{"formula": "AlInGa2S6", "sg": "R3, rhombohedral", "case": "neutral In_{i} defect, 30 atoms/cell", "xc": "PBEsol+D3", "theoretical largest gap near E_F [eV]": 0.373, "theoretical HOMO-LUMO gap [eV]": 0.000}
{"formula": "MgSiP2O8", "sg": "Amm2, orthorhombic", "xc": "PBEsol+D3", "theoretical largest gap near E_F [eV]": 3.365, "theoretical HOMO-LUMO gap [eV]": 3.365}